HSE06 predicts that Ag incorporated on the Ga sublattice in gallium phosphide (GaP) (in its lowest form at each charge) (remark: not checked against measurements) has a lowest eigenvalue of the elastic dipole tensor in charge state -1, with the Fermi level at the VBM (positive for lattice expansion) of -2.4 eV, a middle of the three eigenvalues of the elastic dipole P, charge state q = -1, Fermi level pinned at the VBM, P > 0 for expansion of 4.8 eV and a largest principal elastic dipole component, q = -1, Fermi level referenced to and set at the VBM (positive sign for lattice dilation) of 4.8 eV.